Simulation summary

Task: estimate the HSE06 on r²SCAN geometries result for interstitial Li at the Si core of the basal 30° Shockley partial in SiC in P63mc (4H polytype, Burgers vector 1/3⟨1-100⟩, line along ⟨11-20⟩, glide plane (0001), core structure: glide set, with its core atoms paired along the line, one defect per 12.3 Å of line) (remark: the same calculation in r2SCAN missed its lab check in Si).
Answer: binding energy to the dislocation (positive if they attract, charge +1) 0.84 eV

Q: What does r²SCAN give for Cr substituting for Ga at an undissociated screw dislocation in GaAs in F-43m (Burgers vector 1/2⟨110⟩, line along ⟨110⟩, core structure: glide set, reconstructed with a double period, one defect per 16.0 Å of line) (remark: this method missed its lab check in Si)?
A: The binding energy to the dislocation (positive if they attract, charge -1) is 1.08 eV and the binding energy to the dislocation (positive if they attract, charge 0) is 0.81 eV.

Task: estimate the r²SCAN result for Pb_Si at the 60° perfect dislocation in Si in Fd-3m (Burgers vector 1/2⟨110⟩, line along ⟨110⟩, glide plane (111), core structure: glide set, with a 5/7 ring and its core atoms paired along the line, one defect per 15.4 Å of line) (remark: this method missed its lab check; the clean dislocation would itself be charged).
Answer: binding energy to the dislocation (positive if they attract, charge 0) 1.02 eV

Q: What does dielectric-dependent r²SCAN hybrid on r²SCAN geometries give for bismuth impurity on a germanium site at a pure-edge Lomer dislocation in Ge in Fd-3m (Burgers vector 1/2⟨110⟩, line along ⟨110⟩, glide plane (001), core structure: 5/7 ring, one defect per 16.1 Å of line) (remark: the same calculation in r2SCAN missed its lab check in Si; an electronic state is unsure; the crystal between the cell's cores is strongly sheared)?
A: The binding energy to the dislocation (positive if they attract, charge +1) is 0.77 eV.